Computed values

The band of the O-H stretch of weakly hydrogen-bonded OH bonded to Si (3 modes per cell) at the reacting site after the step O-MoCl4* + BEt3 → O-MoEtCl3* + BEt2Cl (earlier: MoCl5 binds at O-H and loses Cl as HCl) on hydroxylated α-cristobalite SiO2(101) (single silanols, 4.9 OH/nm²) (1.6 nm² cell) was studied in r2SCAN+rVV10 (remark: such values missed their lab check in r2SCAN+rVV10; the product may have lower forms), where its intensity-weighted band center in the harmonic approximation equals 3750 cm-1 and its harmonic frequency ω of the deuterated analog (D for H) equals 2732 cm-1.